DFT results

HSE06@PBE run on PbSn3O4 (Amm2), sheet, 2 layers (remark: doubtful) finished: electron affinity = 2.5 eV
PBE run on wurtzite HgSe (P63mc), (11-20) surface, 4.4 Å film finished: electron affinity = 4.1 eV
optB88-vdW run on (101̄0)-oriented 2H-silicon carbide surface, H-terminated 8.0 Å slab finished: electron affinity = 1.8 eV
r²SCAN+D4 run on BiSbTe3 (P2/m), sheet, 2 layers finished: electron affinity = 4.2 eV
PBEsol+D3(BJ) run on LiGaO₂ (lithium gallate) (P4₁2₁2, no. 92), (001) slab, t_film = 9.6 Å finished: electron affinity = 3.7 eV
PBEsol run on AlB₃N₄, ultrathin sheet finished: electron affinity = 1.5 eV
HSE06 run on GaInSe₂, ultrathin sheet (remark: doubtful) finished: electron affinity = 4.0 eV
PBE run on Na₂ReBr₆ (sodium hexabromorhenate), ultrathin sheet finished: electron affinity = 5.1 eV
PBE0@PBE run on Hf3S5Te, sheet finished: electron affinity = 4.2 eV
PBEsol run on SiO₂ (silica) (I4̄, no. 82), (110) slab, t_film = 6.3 Å finished: electron affinity = 4.7 eV; vs observed: SiO2 (phase not stated): electron affinity 0.9 eV
PBEsol run on HfZrS2Se2, sheet finished: electron affinity = 5.3 eV
vdW-DF-cx run on Al₂TeSe (R3m, no. 160), ultrathin sheet, N = 3 layers (remark: doubtful) finished: electron affinity = 3.9 eV
PBEsol run on (001)-oriented Ge₂Si surface (C2/c, no. 15), H-terminated 6.5 Å slab finished: electron affinity = 3.6 eV
PBEsol run on (100)-oriented AlGa₄As₅ surface (I4̄, no. 82), t_film = 9.0 Å finished: electron affinity = 4.1 eV
PBEsol run on (010)-oriented Zn₂CdMgO₄ surface (Amm2, no. 38), t_film = 7.9 Å finished: electron affinity = 5.6 eV
PBEsol run on (110)-oriented AlScN₂ surface (P4/mmm, no. 123), t_film = 4.3 Å finished: electron affinity = 2.6 eV
r²SCAN+rVV10 run on MoSSe (P6₃mc, no. 186), ultrathin sheet, N = 2 layers (remark: doubtful) finished: electron affinity = 3.7 eV
PBE run on PtSnS₄, ultrathin sheet finished: electron affinity = 4.9 eV
HSE06@PBE run on InAlN2 (R3m), (11-20) surface, 9.9 Å film finished: electron affinity = 4.0 eV
PBE run on (110)-oriented β-magnesium pyrophosphate surface, t_film = 10.0 Å finished: electron affinity = 2.4 eV
HSE06@PBE run on (010)-oriented PdPtSe₄ surface (P2₁/c, no. 14), t_film = 8.9 Å finished: electron affinity = 4.4 eV
PBEsol run on Sc3In2N5 (C2/m), (100) surface, 14.0 Å film finished: electron affinity = 3.6 eV
PBEsol run on SiSn (R-3m), (0001) surface, 13.7 Å film, hydrogen-capped finished: electron affinity = 4.0 eV
PBEsol run on ZnGeN₂ (zinc germanium nitride) (R3m, no. 160), (112̄0) slab, t_film = 4.8 Å finished: electron affinity = 5.0 eV
HSE06@PBE run on (112̄0)-oriented w-boron nitride surface, t_film = 12.7 Å finished: electron affinity = 2.1 eV; vs observed: BN (cubic, F-43m): electron affinity -0.3 eV
vdW-DF-C09 run on (112̄0)-oriented Ga₂NP surface (P3m1, no. 156), t_film = 5.3 Å finished: electron affinity = 4.3 eV
PBE+D3(BJ) run on Sn₂SSe₃ (P2₁/m, no. 11), ultrathin sheet, 1-layer slab finished: electron affinity = 5.2 eV
PBE+D3(BJ) run on PtPBr (P3m1, no. 156), ultrathin sheet, 1-layer slab (remark: doubtful) finished: electron affinity = 4.1 eV
AM05 run on Al₂O₃ (alumina), (0001) thin film, thickness ≈ 9 Å finished: electron affinity = 1.6 eV
optB86b-vdW run on (112̄0)-oriented alpha-sodium aluminate surface (R3̄m, no. 166), t_film = 5.7 Å finished: electron affinity = 2.2 eV
PBEsol run on V₂O₅ (vanadium pentoxide), (010) thin film, ~12 Å thick, outermost O replaced by S finished: electron affinity = 5.6 eV
HSE06 run on In₄TeS₃, ultrathin sheet (remark: doubtful) finished: electron affinity = 3.5 eV